Calculated properties

breakdown of CHCC(C)CHCHC already adsorbed on iridium (211) into CHCCCHCHC* and adsorbed C
functional: rev-vdW-DF2
remark: a much lower path may exist
C–C distance at the transition state (breaking bond): 2.07 Å
modulus of the imaginary harmonic frequency of the transition structure on a rigid slab: 401 cm^-1
Bader charge on the adsorbate in the transition state (net): -1.15 e
zero-point energy correction to the forward activation energy: -0.09 eV

otherwise bare NiSi(010) slab (Pnma, with b the smallest lattice parameter) carrying 0.9 Cl adatoms per nm², 1.13 nm² surface cell
functional: r2SCAN+rVV10
remark: the starting surface has a lower form
work function Φ: 4.94 eV
Δφ vs. the unmodified surface: 0.16 eV

gas-phase reaction Zr(allyl)(NMe2)3 → Zr(NMe2)3 + allyl
functional: a collision-limit estimate on PBE0-D3(BJ)
remark: not checked against measurements
log10(k∞,max/s⁻¹) at 200 °C: -9.4
log10(k∞,max/s⁻¹) at 300 °C: -4.5
log10(k∞,max/s⁻¹) at 400 °C: -1.1

the gas-phase dissociative ionization e⁻ + GaMe2(CH2SiMe3) → GaMe(CH2SiMe3) + CH3⁺ + 2 e⁻
functional: B2GP-PLYP-D3(BJ)//ωB97X-D3(BJ)
remark: not checked against measurements
0 K thermochemical limit for the reaction: 12.97 eV

reactant adduct in the vapor-phase protolysis step IrCl(CO)<sub>3</sub> + HCOOH → Ir(HCOO)(CO)<sub>3</sub> + HCl, spin-zero state
functional: r2SCAN-D4//ωB97X-D3(BJ)
remark: not checked against measurements
enthalpy relative to the separated reactants at 298 K: -32.3 kJ/mol

pseudomorphic Ni overlayer on Cu(111), 1 atomic layer
functional: r2SCAN+rVV10
Φ: 4.97 eV
nearest-neighbour distance between first-layer atoms and substrate Cu atoms: 2.47 Å
mean Bader charge per first-layer atom: -0.04 e
abs(m<sub>s</sub>) per atom in the topmost layer, Hirshfeld partitioning: 0.71 μB
first moment of the top layer's d-projected DOS relative to E<sub>F</sub>: -1.49 eV

Mo(110), with half a layer of O in threefold hollows (2×1), surface Mo atom (bonded to O and 10 Mo, and to O and C of the adsorbate; 1.2 Å below the adsorbate-free surface's top heavy atom; one of 2 alike) beside intact adsorbed tricarbonyl(1,3-cyclohexadiene)ruthenium, coverage 0.89 per nm²
functional: RPBE ΔSCF on r2SCAN+rVV10 geometries
remark: its lab check passed, but had no case like this; at best metastable, as a reacted form is lower
BE(Mo 3d5/2) relative to the Fermi edge with single-line experimental calibration: 228.14 eV
Mo 3d5/2 binding energy shift relative to the substrate peak: 0.25 eV

diamond cubic Si, Nb interstitial, most stable geometry for each charge state
functional: HSE
(0/-1) charge transition level above the VBM at -1.5% hydrostatic volume change: 0.920 eV
(0/-1) charge transition level above the VBM at +1.5% hydrostatic volume change: 0.968 eV
(0/-1) transition level above the valence band maximum under -2% biaxial (001) in-plane strain, for the lowest-energy orientation: 0.826 eV
(0/-1) charge transition level above the VBM at -1% strain under uniaxial stress along [110], most favorable defect orientation: 0.864 eV
(0/-1) charge transition level above the VBM at +1% strain under uniaxial stress along [110], most favorable defect orientation: 0.919 eV

rutile TiO2 with 1 Si for Ti in 8 formula units, (110) film clamped to the lattice of IrO2, space group Cm, the ideal rutile cell's axes a ≤ b, single domain at 0 K and fixed strain
functional: GGA-PBEsol
remark: the same calculation in r2SCAN+rVV10 missed its lab check; for one orientation of the dopants; the cell is polar, so this may be a frozen ferroelectric's response; undoped rutile TiO2 comes out much too soft
lowest principal value of the static dielectric constant κ: 42.5
intermediate principal component of the diagonalized static dielectric tensor: 57.0
maximum static dielectric eigenvalue ε<sub>max</sub>: 61.5

Si-doped t-ZrO<sub>2</sub> (P42/nmc) with 3.12% cation substitution and 1.56% of O sites vacant, the vacancies left uncompensated, fully relaxed Zr<sub>31</sub>SiO<sub>63</sub> supercell, one special quasi-random structure
functional: LDA
remark: not checked against measurements
shortest axis of the pseudocubic unit cell: 5.030 Å
intermediate pseudocubic lattice parameter: 5.035 Å
largest of the three pseudocubic cell lengths: 5.061 Å

low-density amorphous InGaZnO<sub>4</sub> (5.24 g/cm³), O atom (bonded to 2 In and 1 Ga at 1.82 to 2.18 Å), defect-free, melt-quenched sample 4
functional: r2SCAN with semicore states
remark: such values missed their lab check; a learned potential made the glass; the sign means little, as η is near 1
C_Q(¹⁷O): 4.92 MHz

reaction cyclo[CH2CH2CH2CHCHCH]* → chd* + H* on Ru/Si-terminated CsCl-type RuSi(110), chd: 1,3-cyclohexadiene
functional: optB88-vdW//rev-vdW-DF2
remark: the same calculation in rev-vdW-DF2 missed its lab check
activation energy from the adsorbed reactant: 0.85 eV